Calculated properties

InGaZnO<sub>4</sub> in the amorphous state, O atom (bonded to 1 In and 3 Zn; 3.30 Å from the defect) at interstitial H (charge -1; as a hydroxyl; nearest metals Ga at 2.4 Å, Zn at 2.6 Å, In at 2.8 Å, Ga at 3.1 Å and Zn at 3.3 Å) by r2SCAN (remark: such values missed their lab check; a learned potential made the glass; metals trap two of the electrons, and in HSE06 such forms are almost never as stable as charge +1; includes a lasting rearrangement of the glass) -> quadrupole coupling C_Q of ¹⁷O -1.75 MHz, field-gradient asymmetry η 0.57